Computed values

r2SCAN+rVV10 run on C15 NdPt2 (110) grown on perovskite YScO3 (100) (remark: this method failed a lab check: work of separation) finished: work of separation (WoS) = 1.86 J m⁻²
r2SCAN+rVV10 run on vertical SnO/MoTeSe heterostructure of monolayers finished: binding energy per unit area = 13.8 meV/Å², d_int = 3.69 Å, interface dipole = -0.155 eV
DFT-r2SCAN run on Hf4CN2 (space group C2/m) finished: magnetic moment per atom = 0.00 μB/atom
r2SCAN+rVV10 run on Cmce BaB2Se6(001) on P63/mmc MoTe2(0001) finished: work of separation (WoS) = 0.270 J m⁻², minimum distance across the interface d_min = 3.57 Å, interface dipole = -0.0258 eV